* Ta<sub>4</sub>N<sub>5</sub> in I4/m: r2SCAN meta-GGA net spin moment 0.0 Bohr magnetons per atom
* RuTaSb in F-43m: HSE06 hybrid DFT net spin moment 0.0 Bohr magnetons per atom
* Ba4AsTe2Br in I4/mmm: r2SCANh net spin moment 0.0 Bohr magnetons per atom
* CaNa<sub>8</sub> in I4/mmm: r2SCAN meta-GGA net spin moment 0.0 Bohr magnetons per atom
* Cs5AgP2 in P63/mmc: r2SCAN+rVV10 net spin moment 0.0 Bohr magnetons per atom
* beta-ZrSi in Cmcm: r2SCAN meta-GGA net spin moment 0.0 Bohr magnetons per atom
* Sr3Cu2In3 in C2/m: r2SCAN meta-GGA net spin moment 0.0 Bohr magnetons per atom
* Ti<sub>20</sub>SbS<sub>36</sub> in P-3m1: r2SCAN meta-GGA net spin moment 0.0 Bohr magnetons per atom
* Mo<sub>2</sub>V<sub>2</sub>O<sub>11</sub> in Pmmn: r2SCAN meta-GGA net spin moment 0.0 Bohr magnetons per atom
* Cu<sub>3</sub>TaPo<sub>4</sub> in P-43m: r2SCAN meta-GGA net spin moment 0.0 Bohr magnetons per atom
* ordered TaGa<sub>2.5</sub>Al<sub>0.5</sub> in I-4m2: r2SCAN+rVV10 net spin moment 0.0 Bohr magnetons per atom
* BaTcO3 in Pm-3m: r2SCAN meta-GGA net spin moment 0.0 Bohr magnetons per atom